Calculated properties

Compound  Space group  Theory  Result  observed
Nb4SiC3  P63/mmc  r2SCAN  D_calc 7.19 g/cm3; decomposition energy (negative if stable) 55 meV per atom; cohesive energy Ec 7.27 eV atom⁻¹; density of states at the Fermi level 0.45 per eV per atom  -
arsenopyrite-type RuSbS  -  r2SCAN+rVV10  D_calc 7.70 g/cm3; decomposition energy (negative if stable) -36 meV per atom; cohesive energy Ec 4.74 eV atom⁻¹  density = 7.76 g/cm³ (arsenopyrite type, 298 K, X-ray density)
Hf7TiO16  P1, No. 1  r2SCAN  D_calc 9.78 g/cm3; decomposition energy (negative if stable) 38 meV per atom; cohesive energy Ec 7.65 eV atom⁻¹  -
Ta12MoO33  C2, No. 5  r2SCAN+rVV10  D_calc 7.36 g/cm3; decomposition energy (negative if stable) 5 meV per atom; cohesive energy Ec 7.39 eV atom⁻¹  -
Bi4AsSe7  P-3m1  rev-vdW-DF2  D_calc 7.26 g/cm3; decomposition energy (negative if stable) 56 meV per atom; density of states at the Fermi level 0.29 per eV per atom  -
TlNbTeO6  Ima2  r2SCAN  D_calc 6.30 g/cm3; decomposition energy (negative if stable) -58 meV per atom; cohesive energy Ec 4.90 eV atom⁻¹  -
Mg4Te3Se  P-4m2, No. 115  r2SCAN+rVV10  D_calc 3.70 g/cm3; decomposition energy (negative if stable) 19 meV per atom; cohesive energy Ec 3.31 eV atom⁻¹  -
HfTi3C4  Cmmm, No. 65  r2SCAN  D_calc 7.14 g/cm3; decomposition energy (negative if stable) 42 meV per atom; cohesive energy Ec 7.32 eV atom⁻¹; density of states at the Fermi level 0.13 per eV per atom  -
ilmenite-type ZnMnO3  -  r2SCAN+U  D_calc 5.72 g/cm3; decomposition energy (negative if stable) 8 meV per atom  -
LaCO  C2/m  r2SCAN+rVV10  D_calc 5.41 g/cm3; decomposition energy (negative if stable) 49 meV per atom; cohesive energy Ec 7.08 eV atom⁻¹  -
Pr3Sb2Te  Immm, No. 71  r2SCAN+rVV10  D_calc 6.67 g/cm3; decomposition energy (negative if stable) -6 meV per atom; density of states at the Fermi level 0.30 per eV per atom  -
BeVS3  Cmc21  r2SCAN  D_calc 2.23 g/cm3; decomposition energy (negative if stable) 331 meV per atom; cohesive energy Ec 4.25 eV atom⁻¹  -
Ti6C5  P-3m1, No. 164  r2SCAN  D_calc 4.75 g/cm3; decomposition energy (negative if stable) 72 meV per atom; cohesive energy Ec 6.93 eV atom⁻¹; density of states at the Fermi level 0.35 per eV per atom  -
dysprosium oxytelluride (Dy2O2Te)  I4/mmm, No. 139  HSE06  D_calc 8.46 g/cm3; decomposition energy (negative if stable) 11 meV per atom  -
RaNb8O14  Pbam, No. 55  r2SCAN  D_calc 6.84 g/cm3; decomposition energy (negative if stable) 7 meV per atom; cohesive energy Ec 6.79 eV atom⁻¹  -
K2Ca2Si2O7  P-31m, No. 162  r2SCAN  D_calc 3.10 g/cm3; decomposition energy (negative if stable) 11 meV per atom; cohesive energy Ec 5.65 eV atom⁻¹  -